[rev-vdW-DF2] Cu4Al (C2/m): calculated energy gap = 0.00 eV
[r2SCAN+D3(BJ)] KNa2VO4 (I-42m, tetragonal), at a pressure of 5 GPa: calculated energy gap = 4.35 eV
[PBEsol] In2Au4SbBi (Fmmm, orthorhombic): bulk modulus B = 82 GPa
[PBEsol] Si2Ge3C (Imm2, orthorhombic): lowest optical-branch frequency at the BZ center (negative for an imaginary mode) = 87.90 cm⁻¹
[rVV10] SrPb2O2Br2 (C2/m, monoclinic) (remark: without LO-TO splitting): ω_max(Γ) = 400 cm⁻¹
[HSE06] Ga3Al2AsSb4 (Imm2, orthorhombic), uniaxially strained by +0.75% along [010]: average volume per atom = 27.9 Å³ per atom
[PBEsol] Ce2O2Se (P-3m1), on the lattice of Ce2O2S (remark: without LO-TO splitting): ω_max(Γ) = 386 cm⁻¹
[PET-OMat-S (machine-learned potential)] Hf2Ru3Sn (P-3m1, trigonal): elastic stiffness c44 = 106.2 GPa, Poisson's ratio (Voigt–Reuss–Hill average) = 0.275, polycrystalline longitudinal sound velocity = 5.056 km s⁻¹, shear sound speed (polycrystalline) = 2.819 km s⁻¹, Debye temperature from elastic wave velocities = 364.7 K
[SevenNet-0 (machine-learned potential)] BaMg2P2O8 (R-3, rhombohedral) (remark: without LO-TO splitting): ω_max(Γ) = 1125 cm⁻¹
[HSE06] TeS2 (C2, monoclinic), at a pressure of 3 GPa: calculated direct gap Eg,dir = 1.702 eV
[vdW-DF] IrPdSi2 (Pmn21) (remark: doubtful: it includes the strain energy of another functional's geometry): formation enthalpy = -0.42 eV atom⁻¹
[HSE12s] Mn2RhB2 (Cmmm, orthorhombic), [010], [001] shear strain component = +1.5% (remark: doubtful): strain energy = 0.958 meV per atom, shear component of the stress tensor = 1.827 GPa